Calculated properties

According to PBEsol, Cu$_2$MgSiSe$_3$Te [Cm] has a mean atomic volume of 22.9 Å³/atom.
According to r2SCAN, Ag$_2$Ba$_2$S$_2$Se [C2/m] has a mean atomic volume of 28.6 Å³/atom.
At the r2SCAN level, Mg$_2$Si$_3$O$_8$ [C2/m] shows a mean atomic volume of 9.0 Å³/atom.
At the PBEsol level, RhCaP [P2$_1$3] shows a mean atomic volume of 19.2 Å³/atom.